DFT results

crystal	space group	theory	result
trigonal Ra3As2S8	P-3m1	r2SCAN+rVV10	in-plane (ab) electron effective mass 0.35 m_e; electron effective mass along the c axis 0.68 m_e
orthorhombic MgAgAu	Cmcm	r2SCAN meta-GGA	reflectance (λ = 450 nm) 67 %; reflectance (λ = 550 nm) 79 %; reflectance (λ = 633 nm) 82 %; reflectance (λ = 650 nm) 82 %